Calculated properties

We ran r2SCAN meta-GGA on Be3 Cd2 Se7 Zn2 (R3m) and found that its electron effective mass is 0.18 m_e.

We ran TASK on Cu3 O2 Tl1 (P-3m1) and found that its electron effective mass is 0.58 m_e.

When magnesium orthogermanate (P-3m1) is calculated with DFT-LDA, the electron effective mass is 0.37 m_e.

When Cd2 Ge1 P4 Si1 (I-4) is calculated with DFT (PBEsol), the electron effective mass is 0.24 m_e.